DFT results

ωB97M-V//ωB97X-D3(BJ) predicts that the gas-phase reaction Hf(MeCp)2(CH3)2 + Si(NH2)4 → Hf(MeCp)(CH3)2(NH2) + Si(NH2)3(cyclo[C(CH3)CHCHCHCH]) (second reactant: a molecular model of an amino group; surface modeled: silicon nitride) (remark: another of the model's groups binds in the highest saddle, which may lie too low) has a κ_Eck at 100 °C for the highest-lying TS of 1, a κ_Eck at 200 °C for the highest-lying TS of 1, a κ_Eck at 300 °C for the highest-lying TS of 1 and a κ_Eck at 400 °C for the highest-lying TS of 1.